DFT results

Compound	Space group	System	Method	Electron work function [eV]	experiment
hexagonal molybdenum mononitride	P6₃/mmc, no. 194	(101̄1)-oriented surface	r²SCAN	4.5	MoN (phase not stated): work function 5.33 eV (capacitor top electrode material)
CaCu4Sn2	I4/mcm	(110) surface	r²SCAN	3.0	-
tetragonal ZrTa₂Al₄	I4/mmm, no. 139	(1 0 3)-oriented surface	r²SCAN	4.0	-
cubic elemental magnesium	Fm3̄m, no. 225	(1 0 0)-oriented surface	r²SCAN	3.7	Mg (P63/mmc): work function 3.7 eV (in vacuum)
monoclinic La₂Pd₂Ge	C2/c, no. 15	(1 0 1)-oriented surface	r²SCAN	3.1	-
tetragonal LaMg₄Al₂	P4₂/mnm, no. 136	(2 1 1)-oriented surface	r²SCAN	3.6	-
hexagonal TiAuAl	P6₃/mmc, no. 194	(112̄4)-oriented surface	r²SCAN+rVV10	4.2	-
Y4N3	C2/m	(101) surface	r²SCAN	2.1	-
Zr₂AlN MAX phase	-	(101̄0)-oriented surface	r²SCAN	3.6	-
rhombohedral Zr₃Pd₄	R3̄, no. 148	(43̄1̄1)-oriented surface	r²SCAN+rVV10	4.0	-
monoclinic ordered Ta₀.₅Nb₂.₅C₂	C2/m, no. 12	(1 1 2̄)-oriented surface	r²SCAN+rVV10	4.0	-
TiRh2Cu	Fm-3m	(331) surface	r²SCAN+rVV10	4.5	-
cubic KBi₂	Fd3̄m, no. 227	(3 1 1)-oriented surface	r²SCAN+rVV10	3.3	-
Sr3Ag2Ga9	Immm	(123) surface	r²SCAN	3.6	-
hexagonal ScV₆Ge₆	P6/mmm, no. 191	(101̄1)-oriented surface	r²SCAN	4.5	-
orthorhombic Nb₄GaB	Cmcm, no. 63	(1 0 1)-oriented surface	r²SCAN	4.5	-